Simulation summary

With DFT-r2SCAN, we obtain for BaGe2Lu2O8 in R-3 a ρ of 7.62 g/cm3 and a cohesive energy of 6.02 eV atom⁻¹.